DFT results

We ran r²SCAN+SOC on a Ti2CSb(10-10) slab (space group P63/mmc, #194) (11.1 Å slab) and found that its work function is 3.37 eV.
When a CoPt2Ni2Si4(11-20) slab (space group P3m1, #156) (3.9 Å slab) is calculated with HISS, the work function is 4.74 eV.
We ran r2SCAN meta-GGA on a B19 TiPt(110) slab (space group Pmma, #51) (5.9 Å slab) and found that its work function is 4.21 eV.
We ran optB88-vdW on an AgInSn2(110) slab (space group P4/mmm, #123) (7.0 Å slab) and found that its work function is 4.25 eV.
We ran DFT (PBEsol) on the (001) surface of ZrTa8Nb2 (space group C2/m) (21.4 Å film) and found that its work function is 3.89 eV.
We ran r2SCAN meta-GGA on a (010) thin film of Nb3MoRu2 (around 13 Å thick, {110} surface in the parent cubic setting, substitutional Ir on the outermost Ru sites) and found that its work function is 4.45 eV.
We ran SG4 on a (101) thin film of Ag2Cu3 (about 8 Å thick, with iridium in place of the outermost silver) and found that its work function is 4.77 eV.
When a Ca5Ag(101) slab (space group P4/mmm, #123) (11.0 Å slab) is calculated with r²SCAN+SOC, the work function is 2.78 eV.
We ran DFT (PBEsol) on the (100) surface of MnBiS2Br (space group C2/m) (18.7 Å film) (remark: not the ground state) and found that its work function is 3.91 eV.
When a MoIr3Al2(110) slab (space group P4/mmm, #123) (12.2 Å slab) is calculated with DFT (PBEsol), the work function is 4.88 eV.
We ran r2SCAN meta-GGA on a Ca2Cu2Ga(100) slab (space group Immm, #71) (6.3 Å slab) and found that its work function is 2.91 eV.
When a CoPt3Cu3(11-20) slab (space group R3m, #160) (5.3 Å slab) is calculated with DFT (PBEsol), the work function is 4.99 eV.
When the (010) surface of Ca2Cu2Sn (space group C2/c) (5.6 Å film) is calculated with r2SCAN meta-GGA, the work function is 2.64 eV.
When a Cr5Fe3(010) slab (space group Cmmm, #65) (7.9 Å slab) is calculated with r²SCAN+rVV10 (remark: doubtful: the cells may be in different spin or electronic states, so their differences needn't come from the stated change), the work function is 4.96 eV.
When a TaW6(101) slab (space group I4/mmm, #139) (9.4 Å slab) is calculated with r²SCAN+SOC, the work function is 4.12 eV.
We ran r2SCAN meta-GGA on a La2Ag2O5(100) slab (space group C2/m, #12) (18.4 Å slab) (remark: doubtful) and found that its work function is 4.78 eV.
When a Ta2Ni5(110) slab (space group Ibam, #72) (11.0 Å slab) is calculated with DFT (PBEsol), the work function is 4.54 eV.
When a VMoSi(10-10) slab (space group P-62m, #189) (17.2 Å slab) is calculated with r²SCAN+SOC, the work function is 4.57 eV.
When a SrTl(110) slab (space group Pm-3m, #221) (8.5 Å slab) is calculated with DFT (PBEsol), the work function is 3.28 eV.
When a Mg3Pr(110) slab (space group Fm-3m, #225) (5.2 Å slab) is calculated with DFT (PBEsol), the work function is 3.40 eV.
When a (110) thin film of Sr4Mg3Zn2 (approximately 8 Å thick, indexed in the ordered unit cell, with Cd on the outermost Zn sites) is calculated with DFT (PBEsol), the work function is 2.77 eV.
When an ordered Hf0.25Zr0.5Ti0.25N(11-20) slab (space group P-6m2, #187) (7.7 Å slab) is calculated with EV93, the work function is 3.38 eV.
We ran r2SCAN meta-GGA on a MoIr2(100) slab (space group Pnma, #62) (4.8 Å slab) and found that its work function is 4.94 eV.
We ran DFT (PBEsol) on a Fe2PtNi(10-10) slab (space group R-3m, #166) (6.8 Å slab) and found that its work function is 4.90 eV.
We ran DFT-LDA on a NiAs-type NiPo(10-10) slab (14.4 Å slab) and found that its work function is 4.56 eV.
When a V2PtSi2(100) slab (space group P4/mbm, #127) (9.3 Å slab) is calculated with DFT (PBEsol), the work function is 4.19 eV.
We ran r²SCAN+SOC on a ZrAgAl(110) slab (space group I4mm, #107) (10.7 Å slab) and found that its work function is 3.99 eV.
We ran HSE06 hybrid DFT on the (11-20) surface of SrGa5 (space group P6/mmm) (11.4 Å film) and found that its work function is 3.31 eV.
We ran DFT (PBEsol) on a Pd2Se3(010) slab (space group Pbcn, #60) (9.8 Å slab) and found that its work function is 5.38 eV.
We ran DFT (PBEsol) on the (001) surface of PtPd8Sn2 (space group Immm) (5.9 Å film) and found that its work function is 4.91 eV.
We ran TM on a NiPS(110) slab (space group P21/c, #14) (7.7 Å slab) and found that its work function is 5.12 eV.
We ran vdW-DF2 on a BaIrPdIn2(100) slab (space group P4/nmm, #129) (9.3 Å slab) and found that its work function is 3.96 eV.